| crystal | space group | theory | shear modulus [GPa] | Young's modulus [GPa] |
|---|---|---|---|---|
| tetragonal AlCuGeSe4 | I-4, #82 | r²SCAN | 28 | 70 |
| monoclinic SeTe2 | P2/c, #13 | r²SCAN | 7 | 18 |
| rhombohedral Lu5N4Y | R-3m, #166 | GGA-PBEsol | 52 | 134 |
| rhombohedral Ga2Li2Pt2TiZr | R3m, #160 | r²SCAN | 72 | 186 |
| orthorhombic IOSc | Pmmn, #59 | r2SCAN+rVV10 | 25 | 61 |
| cubic Ge2O3Rb2 | I213, #199 | r2SCAN+rVV10 | 20 | 51 |
| orthorhombic CuKO2 | Immm, #71 | r2SCAN+U | 19 | 49 |
| orthorhombic CrLi2N12Ti9 | Cmmm, #65 | r²SCAN | 196 | 468 |
| tetragonal CoCuMn2Ni4 | I4/mmm, #139 | r²SCAN | 79 | 206 |
| double perovskite MoO6Sr2V | - | r²SCAN | 106 | 266 |
| Y5Mg4In17Sn4N30 | P3 | r²SCAN | 57 | 149 |
| hexagonal DyGaHg | P63mc, #186 | GGA-PBEsol | 53 | 132 |
| orthorhombic ordered Hf0.5Ti0.5O2 | Pbcn, #60 | r²SCAN | 96 | 249 |
| orthorhombic AlGe5Ni3Zn | Immm, #71 | GGA-PBEsol | 49 | 130 |
| trigonal CeMo2O8 | P-3m1, #164 | r2SCAN+rVV10 | 22 | 57 |
| orthorhombic CuPt2Ra2 | Immm, #71 | GGA-PBEsol | 24 | 65 |
| orthorhombic CoMnP4 | P21212, #18 | r²SCAN | 154 | 360 |
| hexagonal HfLi2N9V6 | P63/mcm, #193 | r²SCAN | 188 | 458 |
| rhombohedral B4NSc2V | R-3m, #166 | r²SCAN | 216 | 493 |
| hexagonal BaPb2 | P63/mmc, #194 | r²SCAN | 12 | 31 |
| tetragonal AsCsO3 | P-421c, #114 | r²SCAN | 10 | 25 |
| rhombohedral Se2TbZr | R-3m, #166 | r²SCAN | 39 | 103 |
| La2ZrSe5 | Pnma | r2SCAN+rVV10 | 35 | 91 |
| cubic GaNiSi | F-43m, #216 | r²SCAN | 54 | 144 |